Computed values

the RPA on the volume (on r2SCAN's orbitals) predicts that ThPS (P4/nmm) has a volume by the RPA of 21.29 Å³ per atom.
the RPA on the volume (on r2SCAN's orbitals) gives Cu2SiTe3 (Cc) a volume by the RPA of 25.78 Å³ per atom.